crystal, functional, remark, interfacial work of separation [J m⁻²]
film of body-centered tetragonal In(101) on cubic CdF2(111), r²SCAN+rVV10, this method failed a lab check: work of separation, 0.554